Calculated properties

Compound	Space group	System	Functional	Remark	Result
anatase TiO2 with 2 Bi for Ti and 1 O vacancy in 12 formula units	-	lowest arrangement found, stress-free, space group P1	DFT-LDA	not checked against measurements; the anatase cell is partly reconstructed	theoretical E_gap 2.27 eV
wurtzite ZnO	-	vacancy-S pair (V_Zn–S_O), charge -2, atom: O with 3 Zn at 1.88 to 1.89 Å, 2.3 Å from the defect	PBEsol ΔSCF on r²SCAN geometries	such values missed their lab check	change in oxygen 1s binding energy from its perfect-crystal value -1.77 eV
H–Co pair (neutral atoms, isolated)	-	lowest electronic state found, spin-unrestricted	scalar-relativistic r²SCAN	-	expectation value of the total spin-squared operator S² at r = 0.25 Å 2.00; expectation value of the total spin-squared operator S² at r = 0.3 Å 2.00; expectation value of the total spin-squared operator S² at r = 0.35 Å 2.00; expectation value of the total spin-squared operator S² at r = 0.4 Å 2.01; expectation value of the total spin-squared operator S² at r = 0.45 Å 2.01; expectation value of the total spin-squared operator S² at r = 0.5 Å 2.01
acac adsorbed on Ni/Si-terminated NiSi(010) (axes b < a < c)	-	acac: acetylacetonate	RPBE//rev-vdW-DF2	the same calculation in rev-vdW-DF2 missed its lab check	energy of formation from CH4(g), H2O(g) and H2(g) 4.93 eV
the gas-phase dissociation RhCl(CO) → RhCl + CO	-	-	CCSD(T)//ωB97X-D3(BJ)	not checked against measurements; a ground state's spin is unsure	energy required to break the bond at T = 0 K 1.95 eV
the gas-phase dissociative electron attachment e⁻ + Ni(PF3)4 → Ni(PF3)3 + PF3⁻	-	-	r²SCAN-D4//ωB97X-D3(BJ)	not checked against measurements	0 K thermochemical threshold energy 1.97 eV
a-In-Zn-O (cation ratio In:Zn = 1:3)	-	Zn atom (neighbours O at 2.00, 2.04, 2.09, 2.11 and 2.37 Å; H at 1.74 Å; nearest metal Zn at 2.78 Å; 1.74 Å from the defect) at interstitial H (charge 0; as H on metal; nearest metals Zn at 1.7 Å, Zn at 1.8 Å, Zn at 2.8 Å, Zn at 2.9 Å and In at 2.9 Å)	LAK on r²SCAN geometries	a learned potential made the glass; the structure isn't a minimum in HSE06; this form is never the stable one in HSE06	N_s↑ − N_s↓ in the atom's PAW sphere -0.010 electrons; p-projected spin density integrated over the atomic PAW sphere 0.005 electrons; d-projected spin population within the atomic PAW sphere 0.070 electrons
low-density non-crystalline InGaZnO4 (mass density 4.75 g/cm³)	-	Zn atom (bonded to 3 O at 1.84 to 2.00 Å), defect-free, quenched sample 7	r2SCAN meta-GGA	such values missed their lab check; a learned potential made the glass	C_Q(⁶⁷Zn) 50.1 MHz; electric-field-gradient (EFG) asymmetry η 0.63
bixbyite In2O3	Ia-3	In-site Y, charge +1, spin 1/2, on the In site with 6 O at a mean 2.19 Å, about C2 symmetry, nucleus: O with 3 In at 2.15 to 2.26 Å, with the most spin, mean of 2 alike	r²SCAN on HSE06 geometries	in a test radical the isotropic part was over 25% off the all-electron value	isotropic hyperfine interaction with the oxygen-17 nucleus -60.6 MHz; anisotropic part b of the ¹⁷O hyperfine interaction (A∥ = a_iso + 2b) -66.1 MHz
alpha-quartz SiO2	P3221	vacancy-Zr pair (V_Si–Zr_Si), charge -1, spin 1/2, about C1 symmetry, nucleus: O with 2 Si at 1.61 to 1.62 Å, 2.72 Å from the atom with the most spin	DD-PBE0 on HSE06 geometries	-	isotropic hyperfine interaction with the oxygen-17 nucleus -4.60 MHz; anisotropic part b of the ¹⁷O hyperfine interaction (A∥ = a_iso + 2b) -1.63 MHz; ¹⁷O C_Q -5.78 MHz; net unpaired spin inside the atomic Voronoi polyhedron 0.007 electrons
gaseous WO2(OMe)2	-	name: dimethoxodioxotungsten	ωB97M-V without VV10//ωB97X-D3(BJ)	not checked against measurements	mean static electronic polarizability ⟨α⟩ 11.8 Å³
Al(CH3)3 adsorbed on Al/Ni-terminated NiAl(110) precovered with 0.6 iPr-amd per nm²	-	1.64 nm² cell, iPr-amd: N,N'-diisopropylacetamidinate	optB88-vdW//rev-vdW-DF2	the same calculation in rev-vdW-DF2 missed its lab check on clean surfaces	adsorption energy ΔE_ads (exothermic negative) -1.03 eV